First-principles data

- SnGeO4 (space group P21/c): PBEsol distance from germanium to the closest atom in its first coordination shell 1.870 Å, longest Ge bond length in the first coordination shell 1.954 Å
- SiGe5N8 (space group Pm): PBE distance from germanium to the closest atom in its first coordination shell 1.845 Å, longest Ge bond length in the first coordination shell 1.896 Å
- monoclinic Ge2 In1 Sb1 Te5 (space group Cm): PBE distance from germanium to the closest atom in its first coordination shell 2.741 Å, longest Ge bond length in the first coordination shell 3.416 Å
- monoclinic Ge3 N8 Si3 (space group C2): PBEsol distance from germanium to the closest atom in its first coordination shell 1.833 Å, longest Ge bond length in the first coordination shell 1.863 Å
- Si2GeO6 (space group C2), +0.75% biaxial strain in the (001) plane: PBEsol (remark: doubtful) distance from germanium to the closest atom in its first coordination shell 1.758 Å, longest Ge bond length in the first coordination shell 1.760 Å
- monoclinic Ge1 P4 Si1 Zn2 (space group Pc): r2SCAN distance from germanium to the closest atom in its first coordination shell 2.313 Å, longest Ge bond length in the first coordination shell 2.345 Å
- monoclinic Ge1 N2 O1 Si1 (space group Cm), (001)-plane biaxial strain: -3.6%, cell clamped out of plane: PBEsol (remark: doubtful) distance from germanium to the closest atom in its first coordination shell 1.764 Å
- orthorhombic Ge1 N1 Na1 O1 (space group Pca21), sheared by +4.5% between the [001] and [010] axes: PBEsol (remark: doubtful) distance from germanium to the closest atom in its first coordination shell 1.750 Å
- MoGeSi (space group Pnma), +2.4% biaxial strain in the (001) plane: PBEsol (remark: doubtful) distance from germanium to the closest atom in its first coordination shell 2.512 Å
- monoclinic Co1 Ge4 Ni2 Pd1 (space group Pm): PBEsol distance from germanium to the closest atom in its first coordination shell 2.277 Å, longest Ge bond length in the first coordination shell 2.767 Å
- monoclinic Ge1 Si3 (space group C2/m): PBE distance from germanium to the closest atom in its first coordination shell 2.411 Å, longest Ge bond length in the first coordination shell 2.450 Å
- Sn2Ge2S4TeSe3, sheet, -0.8% biaxial strain in its plane: PBEsol (remark: doubtful: the k-mesh, or the interpolation on it, may be too coarse) distance from germanium to the closest atom in its first coordination shell 2.464 Å
- monoclinic Ge3 S1 Se4 Sn2 (space group Cm): r2SCAN distance from germanium to the closest atom in its first coordination shell 2.429 Å, longest Ge bond length in the first coordination shell 3.426 Å
- monoclinic Co1 Ge1 Ni1 Si1 (space group P21/m): PBEsol distance from germanium to the closest atom in its first coordination shell 2.338 Å, longest Ge bond length in the first coordination shell 2.673 Å
- monoclinic Ge1 N4 Si2 (space group Pm): PBE distance from germanium to the closest atom in its first coordination shell 1.821 Å, longest Ge bond length in the first coordination shell 1.866 Å
- monoclinic C1 Ge8 Si7 (space group Cm): LDA distance from germanium to the closest atom in its first coordination shell 2.034 Å, longest Ge bond length in the first coordination shell 2.455 Å
- monoclinic Ge1 Si3 Ti2 (space group C2): PBE distance from germanium to the closest atom in its first coordination shell 2.574 Å, longest Ge bond length in the first coordination shell 2.829 Å
- monoclinic Ge11 Sn5 (space group Pm): r2SCAN distance from germanium to the closest atom in its first coordination shell 2.437 Å, longest Ge bond length in the first coordination shell 2.667 Å
- monoclinic Ge1 Pd4 Si3 (space group Pm): PBE distance from germanium to the closest atom in its first coordination shell 2.533 Å, longest Ge bond length in the first coordination shell 2.845 Å
- monoclinic C2 Ge1 Si2 Sn1 (space group Cm): r2SCAN distance from germanium to the closest atom in its first coordination shell 2.301 Å, longest Ge bond length in the first coordination shell 2.546 Å
- Li2CoGeO4 (space group P2/m): PBEsol distance from germanium to the closest atom in its first coordination shell 1.876 Å, longest Ge bond length in the first coordination shell 1.960 Å
- monoclinic C1 Ge1 Si1 Sn1 (space group Cm): PBE distance from germanium to the closest atom in its first coordination shell 2.324 Å, longest Ge bond length in the first coordination shell 2.703 Å
- monoclinic Ge3 S1 Se3 Sn1 (space group Pm): rev-vdW-DF2 distance from germanium to the closest atom in its first coordination shell 2.413 Å, longest Ge bond length in the first coordination shell 2.641 Å
- SnGeC2 (space group Cm): r2SCAN distance from germanium to the closest atom in its first coordination shell 1.958 Å, longest Ge bond length in the first coordination shell 2.026 Å
- monoclinic Ge1 N8 Si4 Zr1 (space group Pm): PBE distance from germanium to the closest atom in its first coordination shell 1.885 Å, longest Ge bond length in the first coordination shell 1.902 Å
- monoclinic Ge1 Pd2 Si1 (space group P21): PBEsol distance from germanium to the closest atom in its first coordination shell 2.611 Å, longest Ge bond length in the first coordination shell 3.361 Å
- monoclinic Ge1 Pt4 Si3 (space group Cm): PBEsol distance from germanium to the closest atom in its first coordination shell 2.462 Å, longest Ge bond length in the first coordination shell 2.910 Å
- monoclinic Ge4 Ni1 Pt7 Si4 (space group Pm): PBE distance from germanium to the closest atom in its first coordination shell 2.492 Å, longest Ge bond length in the first coordination shell 2.979 Å
- monoclinic Ge1 Ni2 Pd2 Si3 (space group Pm): PBE distance from germanium to the closest atom in its first coordination shell 2.421 Å, longest Ge bond length in the first coordination shell 2.699 Å
- monoclinic Ge1 Se1 Sn1 Te1 (space group Pm): r²SCAN+rVV10 distance from germanium to the closest atom in its first coordination shell 2.528 Å, longest Ge bond length in the first coordination shell 2.767 Å
- trigonal cadmium germanium nitride (space group P3m1): PBE (remark: doubtful) distance from germanium to the closest atom in its first coordination shell 1.785 Å, longest Ge bond length in the first coordination shell 1.785 Å
- monoclinic Ge1 N4 Sn1 Zn2 (space group Pc): PBE distance from germanium to the closest atom in its first coordination shell 1.884 Å, longest Ge bond length in the first coordination shell 1.896 Å